First-principles data

CaK<sub>2</sub>P<sub>2</sub>Zn (Ibam) by r2SCAN+rVV10 → c-axis electron effective mass 0.31 m₀, m<sub>e</sub>* along a 0.36 m₀, m<sub>e</sub>* along b 0.48 m₀
C2H3AgN3O4Re (P-1) by r2SCAN+rVV10 → effective mass of electrons at an angle of 5° to the crystallographic a axis 13 m₀, m<sub>e</sub>* (8° from c*) 24 m₀